monoclinic GaAlP2 (space group C2/m) (at 0.5 GPa) was studied in PET-OMat-S (machine-learned potential), where its mean atomic volume equals 21 Å^3/atom.
rhombohedral Mg2Ge3S3Se2 (space group R-3m) was studied in PBEsol, where its Debye temperature from elastic wave velocities equals 383.5 K.
tetragonal Y2CuZn (space group P4/mmm) was studied in WC, where its density of states N(E) averaged over approximately EF ± 0.2 eV equals 0.911 states/eV per atom and its average Fermi velocity equals 3.112 10⁵ m/s.
monoclinic Mg4VPAs6 (space group Cm) was studied in r²SCAN, where its mean atomic volume equals 25 Å^3/atom.
orthorhombic Hf2WN (space group Immm) was studied in PBEsol, where its formation energy from the elements equals -0.7 eV atom⁻¹.
Within PBEsol, tetragonal Lu4CS3 (space group I4/mmm) (on the lattice of Sc4CS3) is found to have a phonon-limited basal-plane resistivity at 300 K of 12.57 μΩ cm, a phonon resistivity ρph parallel to c at T = 300 K of 16.89 μΩ cm, a total EPC strength λ of 0.337 and a mean free path of electrons at 300 K of 10.52 nm.
tetragonal MgCdSi2As4 (space group I-4) (-2.4% uniaxial strain along [110]) was studied in PBEsol, where its wavenumber of the lowest-lying optical phonon at the Brillouin zone centre (negative if imaginary) equals 53.45 1/cm.
tetragonal Ge2SiC (space group P-4m2) (at 12 GPa) was studied in GFN1-xTB (tight binding), where its mean atomic volume equals 16 Å^3/atom.
cubic YTiAl4 (space group F-43m) was studied in HSE06 (remark: without LO-TO splitting), where its highest phonon wavenumber at q = 0 (without LO–TO splitting) equals 470 1/cm.
orthorhombic HfWSi (space group Ima2) was studied in PET-OMat-S (machine-learned potential) (remark: without LO-TO splitting), where its highest phonon wavenumber at q = 0 (without LO–TO splitting) equals 401 1/cm.
RbAuSeS2 (space group C2/c) was studied in PBEsol, where its calculated bandgap equals 1.3 eV.
RuNiCu (space group I4mm) was studied in rev-vdW-DF2, where its density of states N(E) averaged over approximately EF ± 0.2 eV equals 1.251 states/eV per atom and its average Fermi velocity equals 2.803 10⁵ m/s.
Within PBEsol, orthorhombic MgCdO2 (space group Pmmn) is found to have a GH of 71.78 GPa, a Young's modulus (Voigt–Reuss–Hill average) of 185.8 GPa, a Poisson's ratio from the Hill-averaged bulk and shear moduli of 0.294, a polycrystalline longitudinal elastic wave velocity vl of 6.299 km s⁻¹ and a vt (polycrystal) of 3.400 km s⁻¹.
Within SevenNet-l3i5 (machine-learned potential), hexagonal LaRh2Zn3 (space group P6/mmm) is found to have a wavenumber of the lowest-lying optical phonon at the Brillouin zone centre (negative if imaginary) of 46.67 1/cm.
Within mBEEF, orthorhombic HgPb3S3Se (space group Pmmm) is found to have a mean atomic volume of 26 Å^3/atom.
tetragonal TiIn (space group P4/mmm) was studied in PET-OMAD-S (machine-learned potential), where its elastic constant C44 equals 83.55 GPa, its Poisson's ratio from the Hill-averaged bulk and shear moduli equals 0.271, its polycrystalline longitudinal elastic wave velocity vl equals 4.789 km s⁻¹, its vt (polycrystal) equals 2.684 km s⁻¹ and its Debye temperature from elastic wave velocities equals 336.6 K.
tetragonal LiHg2BSe4 (space group I-4) was studied in HSE06 (remark: without LO-TO splitting), where its highest phonon wavenumber at q = 0 (without LO–TO splitting) equals 583 1/cm.
HgSbP (space group P3m1) was studied in sX-LDA, where its calculated bandgap equals 0.0 eV.
trigonal Ta2NbV3C3 (space group P3m1) was studied in PBEsol (remark: without LO-TO splitting), where its highest phonon wavenumber at q = 0 (without LO–TO splitting) equals 669 1/cm.
tetragonal InAl2BN4 (space group P-42m) was studied in r²SCAN, where its mean atomic volume equals 10 Å^3/atom.
Within rev-vdW-DF2, epsilon-Ag3Sn (space group Pmmn) is found to have a density of states N(E) averaged over approximately EF ± 0.2 eV of 0.278 states/eV per atom.
Within HISS+SOC, CdSnSb2 (space group I-42d) (remark: doubtful: the gap is so narrow that the bands may be crossed or inverted) is found to have a calculated bandgap of 0.1 eV.
Within r²SCAN, tetragonal Mg5CdZn2O8 (space group P4/mmm) is found to have a mean atomic volume of 10 Å^3/atom.
rhombohedral Y3ScO6 (space group R-3) (+1% uniaxial strain along [11-20]) was studied in HSE06, where its calculated minimum direct band gap equals 6.204 eV.